| Compound | Space group | System | Theory | Remark | Result |
|---|---|---|---|---|---|
| macedonite (PbTiO3) | - | palladium at the titanium position | DFT-r2SCAN | the spin is unsure | number of unpaired spins in charge state 0 0.0; number of unpaired spins in charge state -1 1; number of unpaired spins in charge state -2 0.0; number of unpaired spins in charge state -4 0.0; on-site magnetic moment of Pd in the -1 charge state, integrated over the PAW sphere 0.55 μB |
| rhombohedral BaTiO3 | R3m | Mn on Ti's site | DFT-r2SCAN | - | number of unpaired spins in charge state +2 1; number of unpaired spins in charge state +1 2; number of unpaired spins in charge state 0 3; number of unpaired spins in charge state -1 4; number of unpaired spins in charge state -2 5; on-site magnetic moment of Mn in the +2 charge state, integrated over the PAW sphere 1.31 μB |
| cubic La2O3 | Ia-3, cubic | interstitial silicon atom | DFT-r2SCAN | a lower state may be missing | number of unpaired spins in charge state +4 0.0; number of unpaired spins in charge state +3 1 |
| MgZn7Se8 | F-43m | Mn on Mg's site, an ordered alloy | DFT-r2SCAN | - | number of unpaired spins in charge state 0 5; on-site magnetic moment of Mn in the 0 charge state, integrated over the PAW sphere 4.37 μB |